At the r²SCAN level, Cs2NaAgF6 in Fm-3m (remark: doubtful) shows a mean Na-site bond distance (CN = 6) of 2.314 Å.
According to GGA-PBE, Na2LaLuS4 in C2/m has a mean Na-site bond distance (CN = 6) of 2.969 Å.
At the DFT-LDA level, Li₅NaCl₆ in C2/m, No. 12 shows a mean Na-site bond distance (CN = 6) of 2.632 Å.
At the GGA-PBE level, NaBiO2 in C2/c shows a mean Na-site bond distance (CN = 6) of 2.572 Å.